## HfSn₃S₈ (space group P-3m1, no. 164)
LDA results
remark: doubtful: it includes the strain energy of another functional's geometry
enthalpy of mixing ΔH_mix from the P-3m1 end members HfS₂ and SnS₂: 55.84 meV/atom